We ran PBEsol molecular dynamics on one impact of a neutral 25 eV H atom on single-layer MoS2 nanosheet (incident along the normal, on a line that passes 1.44 Å from S at the top and 1.89 Å from S at the top, slab at 0 K) (remark: not checked against measurements; one trajectory, not a mean) and found that its greatest recoil energy of any of the slab's atoms is 0.01 eV.